AsH3 on clean monoclinic HfO2(-111), molecularly adsorbed at 0.76 per nm² / RPBE-D3//r2SCAN+rVV10 (remark: not checked against measurements) / adsorbate binding energy E_b (more negative = stronger binding): -0.55 eV
Zr(NEtMe)4 adsorbed on fluorinated α-Al2O3(0001), with 15.3 bridging F per nm², molecularly adsorbed at 0.73 per nm² / r2SCAN+rVV10 / adsorbate charge state from Bader charge analysis (net charge, electron gain negative): 0.05 e / change in vacuum level on adsorption: 0.03 eV
W(110) surface, no adsorbates or surface termination groups, reaction Mo(CO)6 → Mo(CO)5* + CO* (dissociative adsorption), lateral cell area of 1.13 nm² / RPBE//r2SCAN+rVV10 (remark: r2SCAN+rVV10 missed its lab check on barriers; a barrierless path may exist; a lower path may exist) / activation barrier relative to the adsorbed state: -0.05 eV / E_TS − E(separated reactants): -1.84 eV / reverse barrier: 0.72 eV / maximum uphill energy along the reaction pathway, from any state to any later one: 0.00 eV
adsorbate-free Ge(100) with buckled Ge-Ge dimers in a p(2×2) arrangement, O atom (in O2; bonded to O, and to Ge of the surface; one of 2 alike) of reacted O3 (split into O (on Ge) and O2 (on Ge)), adsorbed at a surface density of 0.78 × 10¹⁴ per cm² / PBEsol ΔSCF on r2SCAN+rVV10 geometries (remark: not checked against measurements; other products may be lower; less sure, as electrons probably drifted into a level that the hole pulls down) / O 1s core-level shift (CLS) from O bonded to O in the free O3 molecule: -5.59 eV
beta-Si3N4, C_N-H_i pair, charge -1, spin 1/2, on the N site with 3 Si at a mean 1.74 Å, about Cs symmetry, nucleus: N with 3 Si at 1.70 to 1.73 Å, 1.73 Å from the atom with the most spin / r2SCAN on HSE06 geometries (remark: this charge is never the stable one; in a test radical the isotropic part was over 25% off the all-electron value) / isotropic part of the nitrogen-14 hyperfine tensor: 60.3 MHz / axial part b of the ¹⁴N hyperfine interaction (A∥ = a_iso + 2b): 2.32 MHz
polar orthorhombic ZrO2 (space group Pca2_1) with 3.12% of the cations replaced by La and 1.56% of the anions replaced by Cl, cell and ions relaxed to zero stress, single Zr31LaO63Cl SQS cell / r2SCAN+rVV10 (remark: not checked against measurements) / K_VRH: 199 GPa / G_VRH: 103 GPa
amorphous 3:1:1 indium-gallium-zinc oxide, O atom (neighbours In at 2.04 Å (which has 5 O), In at 2.11 Å (5 O), In at 2.15 Å (6 O); 2.53 Å from the defect) at an O vacancy holding two H (charge 0; as two H on metals; the missing O was bonded to 3 In and 1 Ga; nearest metals Ga at 1.8 Å, In at 2.3 Å, In at 2.7 Å, In at 2.7 Å and In at 3.4 Å) / LAK ΔSCF on r2SCAN geometries (remark: not checked against measurements; a learned potential made the glass) / O 1s XPS binding energy shift vs. the mean over O atoms in the defect-free film: -0.51 eV
reaction Ni(PF3)4(g) + 1/2 [AlCl3]2(g) + 3/2 H2(g) → NiAl(s) + 4 PF3(g) + 3 HCl(g) / RPBE//rev-vdW-DF2 (remark: this method missed its lab check, putting depositions too far uphill) / reaction energy without zero-point or thermal corrections: 3.53 eV / Gibbs reaction energy at 200 °C, all gases at 1 bar each: 0.29 eV / Gibbs reaction energy at 300 °C, all gases at 1 bar each: -0.32 eV / Gibbs reaction energy at 400 °C, all gases at 1 bar each: -0.93 eV
pair of neutral Zr and I atoms in vacuum, projectile: I, target: Zr at rest, energy: lab frame, scattering: classical, potential: repulsive part, state: lowest found / scalar-relativistic r2SCAN (remark: not checked against measurements) / nuclear stopping cross section per target atom at a projectile energy of 239 eV: 674 eV Å² / nuclear stopping cross section per target atom at a projectile energy of 717 eV: 1240 eV Å² / nuclear stopping cross section per target atom at a projectile energy of 2391 eV: 2220 eV Å² / nuclear stopping cross section per target atom at a projectile energy of 7173 eV: 3570 eV Å²
rock-salt MgO with 8 Be for Mg in 16 formula units, lowest arrangement found, stress-free, space group P1, pseudocubic axes a ≤ b ≤ c, single domain at 0 K and fixed strain / r2SCAN+rVV10 with PBEsol's Born charges and ε∞ (remark: this method missed its lab check; the rock-salt cell is probably only metastable; the rock-salt cell is far from its ideal form; r2SCAN+rVV10 misses the rise in permittivity seen in real (Be,Mg)O films) / lowest eigenvalue of ε(0): 8.80 / second-largest eigenvalue of the total (electronic + ionic) dielectric tensor: 9.21 / static dielectric constant κ along the highest-permittivity principal axis: 12.3
180° domain wall on (100) in polar orthorhombic (Pca21) Hf0.5Zr0.5O2, with the tetragonal pattern kept and the polar layers shifted by half a cell, cations ordered in planes that alternate along c, at -2% biaxial strain across the polar axis / LDA on r2SCAN+rVV10 geometries (remark: not checked against measurements; no true barrier, as the top lies below an end in this method) / energy barrier for collective wall migration by one step (O remains in its cation tetrahedron): -2.3 mJ/m²
an O vacancy holding one H in amorphous Ga2O3, charge 0, with H bonded to Ga at 1.68 Å, Ga at 2.00 Å, and 2.48 Å from the nearest O / r²SCAN (remark: a learned potential made the glass) / Bader charge of H: -0.50 e
α-cristobalite SiO2(101) with 4.9 single silanols per nm², etch step (*O)3Si(OH) + HCl(g) + H2O(g) → (*O)3SiCl + H2O(g) + H2O(g) (HCl replacing OH, with H2O as the proton's relay), 1.63 nm² cell / r2SCAN+rVV10 (remark: the saddle covers only a later part of the step) / Bader charge of the reacting Si atom at the transition state: 3.29 e / Bader charge of the reacting Cl atom at the transition state: -0.77 e
pair of neutral Be and Br atoms in vacuum, energies in the center-of-mass system, collision at zero impact parameter, lowest state found / scalar-relativistic PBE0 (remark: not checked against measurements) / r_min at 1000 eV: 0.3261 Å / r_min at 3000 eV: 0.1929 Å
one iron atom on an unsupported 1H-MoS2 monolayer with two neighbouring columns of sulfur removed / rev-vdW-DF2 on r2SCAN+rVV10 geometries (remark: the same calculation in r2SCAN+rVV10 missed its lab check) / binding energy at the most stable site, relative to the free atom (positive = bound): 4.14 eV / energy at the top of the pass-through barrier, relative to the atom far from the sheet: -2.64 eV / lowest-energy-site energy with respect to an adatom on the pristine monolayer: -1.85 eV / E_TS for penetration vs. adatom on the pristine sheet: -0.35 eV
Ru at the fcc Cu Σ13 (510)[001] symmetric tilt boundary, solute concentration at the boundary of 1 atom/0.98 nm² / GGA-PBEsol (remark: only its sign in r2SCAN was checked against measurements) / ΔW_sep per solute atom (Rice-Wang), as-cleaved solute site, negative for embrittlement: 0.93 eV
cubic BN, point defect Cu_i, most stable configuration on the diffusion path / GGA-PBEsol (remark: not checked against measurements) / charge-state +1 relaxation volume, Fermi level pinned to the valence band edge: 16.3 Å3 / defect relaxation volume in charge state +1 at E_F = E_CBM: 16.7 Å3
gaseous Mo(tBu)F5, name: (tert-butyl)pentafluoromolybdenum / ωB97X-D3(BJ) / Hirshfeld atomic charge of Mo: 1.02 e / t-butyl Hirshfeld charge: 0.06 e / least positive fluorine partial atomic charge (Hirshfeld): -0.24 e / highest Hirshfeld charge on any F atom: -0.19 e
pair of neutral Sr and Sn atoms in vacuum, energies in the center-of-mass system, collision at zero impact parameter, lowest state found / scalar-relativistic ωB97M-V (remark: not checked against measurements) / r_min at 1 eV: 2.436 Å / r_min at 3 eV: 2.210 Å / r_min at 10 eV: 1.856 Å / r_min at 30 eV: 1.546 Å / r_min at 100 eV: 1.216 Å / r_min at 300 eV: 0.941 Å
pair of neutral I and Hg atoms in vacuum, lowest potential curve found, separated-atom asymptote set to zero / scalar-relativistic Hartree-Fock (remark: not checked against measurements) / interaction energy at a separation of 1.5 Å: 44.09 eV / interaction energy at a separation of 1.6 Å: 29.43 eV / interaction energy at a separation of 1.8 Å: 12.93 eV / interaction energy at a separation of 2 Å: 5.297 eV / interaction energy at a separation of 2.2 Å: 1.806 eV / interaction energy at a separation of 2.4 Å: 0.308 eV
diffusion of the O self-interstitial along the (101) twin boundary in monoclinic ZrO2, charge -2 / DD-PBE0 (remark: not checked against measurements; no finite-size charge correction) / migration barrier E_m, [010] direction: 0.73 eV / migration barrier E_m, [-101] direction: 0.56 eV / excess migration barrier over bulk for the easiest direction: 0.34 eV
pristine (100) face of TiN, ordered monolayer of the carboxylic acid C13H10O2 (R-COOH → RCOO* + ½ H2, R = biphenyl-4-yl) / BEEF-vdW on rev-vdW-DF2 geometries (remark: this kind of calculation missed its lab check) / packing density with the lowest energy per molecule among 3.2, 3.74 and 4.48: 3.74 molecules/nm²
Br_Nb in Nb(110) (site depth 2.2 Å) / rev-vdW-DF2 / Br height above the topmost atoms of the clean surface: -2.60 Å / off-center displacement of Br: 0.36 Å / nearest Br–Nb separation: 2.64 Å / Bader charge on Br: -0.80 e / largest shift in a host atom's position: 0.18 Å
amorphous-phase In2O3, O atom (neighbours In at 2.11 Å (which has 5 O), In at 2.26 Å (5 O), In at 2.26 Å (5 O), In at 2.62 Å (6 O); 2.75 Å from the defect) at an O vacancy (charge 0; the missing O was bonded to 3 In; nearest metals In at 1.5 Å, In at 2.0 Å, In at 2.3 Å, In at 3.4 Å and In at 3.6 Å) / LAK with a full core hole on r2SCAN geometries (remark: such values missed their lab check; a learned potential made the glass; it may ionize in a larger cell) / O K-edge absorption onset shift relative to the same atom without the defect: -0.33 eV / centre-of-gravity shift of the O K-edge absorption spectrum with respect to the same atom in the defect-free cell: 0.02 eV
gas-phase dissociative electron attachment e⁻ + AlH2(NEtMe2) → AlH(NEtMe2) + H⁻ / r2SCAN-D4//ωB97X-D3(BJ) (remark: not checked against measurements) / thermodynamic threshold (T = 0 K): 2.05 eV
melt-quenched amorphous InGaZnO4 (quench rate 3 K/ps), In atom (bonded to 6 O; 3.56 Å from the defect) at an O vacancy holding one H (charge +1; as H on metal; the missing O was bonded to 1 In, 1 Ga and 2 Zn; nearest metals Ga at 1.9 Å, Zn at 2.1 Å, Zn at 2.5 Å, In at 2.6 Å and Ga at 3.5 Å) / LAK on r2SCAN geometries (remark: such values missed their lab check, which had only other elements; a learned potential made the glass) / ¹¹⁵In nuclear quadrupole coupling constant (C_Q): 94 MHz
a single Ru adatom on two layers of pseudomorphic Rh on Ir(111) / RPBE (remark: the same calculation in r2SCAN+rVV10 missed its lab check on metal adatoms; functionals disagree on its spin; the added element's arrangement is assumed) / adsorption energy referenced to the isolated gas-phase atom (negative if bound): -4.216 eV
Y5Ir2 in C2/c, monoclinic, r2SCAN-optimized geometry with lattice parameters b < c < a / HSE06 + Boltzmann transport with a constant relaxation time (remark: the same calculation in r2SCAN missed its lab check on Hall coefficients for a constant mean free path; a component's sign depends on the scattering that is assumed) / directionally averaged low-field Hall coefficient R_0 at T = 295 K: -3.66 ×10⁻¹⁰ m³/C
CCCC on Ru(10-15) / rev-vdW-DF2 (remark: this method missed its lab check) / reaction energy of formation from gaseous CH4 and gaseous H2: 4.96 eV
asymmetric (-3 0 1)/(-5 -1 8) grain boundary with a misorientation of 50° in C11b WSi2 / RPBE (remark: not checked against measurements; a lower structure may exist) / interfacial energy of the grain boundary: 2.06 J/m²
L10 PtZn / r2SCAN + spin-orbit coupling + Boltzmann transport (remark: the same calculation in r2SCAN missed its lab check) / ρ_ph along the a axis at 673 K: 9.41 micro-ohm cm / ρ_ph along the c axis at 673 K: 6.62 micro-ohm cm / directionally averaged electron-phonon resistivity at 673 K: 8.25 micro-ohm cm
OSG (SiCOH) with two methyl groups per three Si atoms (modeled as Si27C18O45H54), one CO2 molecule, single-cell bottleneck, center-to-nearest-atom distance 1.94 Å in the pristine glass, closest approach 2.41 Å between O and H, evaluated at the transition state / r2SCAN+rVV10 (remark: the glass is a bond-switching model; what the saddle joins is unconfirmed; the top is approximate, as no saddle converged) / q_Bader(molecule): -0.02 e / maximum intramolecular bond distance: 1.169 Å / maximum host-atom displacement: 1.29 Å / glass-network distortion energy ΔE_dist: 0.14 eV